{"compound": "CaLa7Si8Te24", "space_group": "R3", "method": "r²SCAN+rVV10", "energy of formation [eV per atom]": -0.88}
{"compound": "Li9La2Mg3As7", "space_group": "P-6", "method": "r²SCAN+rVV10", "volume [Å³ per atom]": 19.0}